Simulation summary

When undoped SnO2 (rutile, P42/mnm) is measured, the band gap is 3.6 eV (direct, low temperature).
Task: estimate the AM05 result for a neutral Va_{O} center in trigonal tin oxide (SnO2) [P3221] (27-atom cell).
Answer: calculated largest eigenvalue gap in the neighborhood of the Fermi level 2.067 eV and calculated energy gap between occupied and unoccupied states 2.067 eV